DFT results

compound; case; method; remark; result
oxygen vacancy (V_O) close to the interface between amorphous SiO2 and amorphous InGaZnO4 (model 2); mixed Si/Zn coordination (1 Si, 2 Zn), 0.5 Å inside a-SiO2 from interface 2; HSE; "one site in one model; a metastable level; includes a wider rearrangement of the stack; this method missed its lab check"; "(+1/0) charge transition level above the a-InGaZnO4 VBM 2.09 eV; conduction band minimum of amorphous InGaZnO4 minus the (+1/0) charge transition level 0.53 eV; (+1/0) charge transition level above the a-SiO2 VBM 2.85 eV; conduction band minimum of amorphous SiO2 minus the (+1/0) charge transition level 4.63 eV"
O vacancy decorated with 2 Cl atoms near the amorphous Al2O3/amorphous InGaZnO4 interface; a-InGaZnO4 side of interface 1, d = 0.2 Å; HISS; "one site in one model; a metastable level in HSE06; the same calculation in HSE06 missed its lab check"; (+1/0) charge transition level above the a-InGaZnO4 VBM 1.63 eV